Simulation summary

When a nanosheet of cadmium(II) fluoride (CdF₂) is calculated with rSCAN, the electron affinity χ is 4.58 eV.
We ran LAK on a nanosheet of WMoSe₄ (εyy = +3.6%, other strain components zero, y in-plane and ⊥ shortest lattice vector) and found that its electron affinity χ is 3.86 eV.
When a sheet of W2MoS6 is calculated with HSE06@PBE, the electron affinity χ is 3.50 eV.
When a nanosheet of GeBi₂Te₄ is calculated with DFT (PBE), the electron affinity χ is 4.24 eV.
When a nanosheet of HfSSe is calculated with HSE06 hybrid DFT (remark: doubtful), the electron affinity χ is 4.76 eV.
When a nanosheet of HfZrS₄ is calculated with DFT-LDA, the electron affinity χ is 5.72 eV.
We ran DFT-LDA on a sheet of Ti2S3Se (+1% uniaxial strain along a shortest lattice vector) and found that its electron affinity χ is 6.10 eV.
When a sheet of TiPtS2Se2 (on the lattice of SnPtS2Se2) is calculated with WC (remark: doubtful), the electron affinity χ is 5.27 eV.
When a sheet of SnCdSSe (-1.6% biaxial strain in its plane) is calculated with HSE06 hybrid DFT (remark: doubtful), the electron affinity χ is 3.37 eV.
When a sheet of Bi2Te3 (+1.5% biaxial strain in its plane) is calculated with DFT (PBE), the electron affinity χ is 4.70 eV.
We ran HSE06@PBE on a nanosheet of bismuth triselenide (Bi₂Se₃) and found that its electron affinity χ is 4.33 eV.
We ran SCAN on a sheet of WMoS4 and found that its electron affinity χ is 4.26 eV.
When a nanosheet of ZrHf₃S₈ (lattice parameters set to ZrPb₃S₈ values) is calculated with PBE+rVV10L, the electron affinity χ is 5.07 eV.
We ran r2SCAN meta-GGA on a nanosheet of BiSbSe₃ (remark: doubtful) and found that its electron affinity χ is 5.02 eV.
When a nanosheet of SnGeRhVSe₆ is calculated with optB86b-vdW (remark: doubtful), the electron affinity χ is 4.26 eV.
We ran HSE06@PBE on a nanosheet of Hf₂Se₃S and found that its electron affinity χ is 4.70 eV.
When a nanosheet of NiPO₃ is calculated with HSE06 hybrid DFT (remark: not the ground state), the electron affinity χ is 4.39 eV.
We ran DFT (PBEsol) on a nanosheet of cuprous chloride (CuCl) and found that its electron affinity χ is 4.19 eV.
When a sheet of BiScSe2Te is calculated with DFT (PBEsol), the electron affinity χ is 5.13 eV.
We ran DFT (PBEsol) on a nanosheet of PtPdS₄ (-3% equibiaxial in-plane strain) and found that its electron affinity χ is 5.09 eV.
When a nanosheet of BiScSTe₂ (+3% equibiaxial in-plane strain) is calculated with r2SCAN meta-GGA (remark: doubtful), the electron affinity χ is 5.35 eV.
We ran HSE06 hybrid DFT on a nanosheet of CrPSe₄ (+6% equibiaxial in-plane strain) and found that its electron affinity χ is 4.96 eV.
When a nanosheet of Sb₄SSe₅ is calculated with DFT (PBE), the electron affinity χ is 4.88 eV.
We ran DFT (PBE) on a sheet of MoSSe (remark: doubtful) and found that its electron affinity χ is 4.46 eV.